r²SCAN with a full core hole gives an O atom (neighbours Ga at 1.88 Å (which has 4 O), Zn at 2.06 Å (6 O), Ga at 2.15 Å (5 O), In at 2.18 Å (5 O)) in glassy InGaZnO₄ (undefected host, quenched structure no. 7, broadening width 1 eV, energies corrected to reproduce the experimental peak in ZnO) (remark: not checked against measurements; a learned potential made the glass) a peak cross-section of the O K-edge absorption (1st of 3 peaks) of 1.04 Mb, a peak cross-section of the O K-edge absorption (2nd of 3 peaks) of 0.71 Mb and a peak cross-section of the O K-edge absorption (3rd of 3 peaks) of 0.70 Mb.